Simulation summary

According to DFT-LDA, a neutral tin vacancy (V_Sn) (next to 6 Mg and 6 Sn) in MgSn2 (No. 155) (24-atom cell, Sn-rich) (remark: doubtful: it includes the strain energy of another functional's geometry) has an energy of formation of 0.4 eV.
At the GGA-PBEsol level, neutral selenium on the silver site (Se_Ag) (site 1 of 2) in MgAg2TeSe4 (No. 74) (32-atom cell, from the pure elements) (remark: doubtful) shows an energy of formation of 0.2 eV.
At the HSE level, neutral nitrogen on the scandium site (N_Sc) (next to 3 C) in Sc4Ga2CN (No. 164) (32-atom cell, from the pure elements) (remark: doubtful: it includes the strain energy of another functional's geometry) shows an energy of formation of 6.7 eV.
At the AM05 level, neutral magnesium on the gallium site (Mg_Ga) (14-fold site) in MgRu4FeGa2 (No. 123) (32-atom cell, from the pure elements) (remark: not the ground state; doubtful: it includes the strain energy of another functional's geometry) shows an energy of formation of 1.5 eV.
According to GGA-PBEsol, neutral manganese on the nickel site (Mn_Ni) (next to 4 Fe, 4 Mn, 2 Ni and 2 Pd) in Mn2Fe4PdNi5 (No. 10) (24-atom cell, from the pure elements) (remark: doubtful) has an energy of formation of -0.1 eV.
At the GGA-PBEsol level, a neutral barium vacancy (V_Ba) (site 1 of 2) in Ba4MnTaO8 (No. 65) (28-atom cell, from the pure elements) (remark: doubtful: the cell isn't fully relaxed) shows an energy of formation of 4.9 eV.
According to PET-OMat-S (machine-learned potential), a neutral Nb interstitial in NbWV2S8 (Pmm2) (24-atom cell, from the pure elements) (remark: doubtful: it includes the strain energy of another functional's geometry) has an energy of formation of -1.2 eV.
According to GGA-PBEsol, a neutral gallium vacancy (V_Ga) (9-fold site) in SrPt6Ga4 (No. 187) (33-atom cell, from the pure elements) (remark: doubtful) has an energy of formation of 1.8 eV.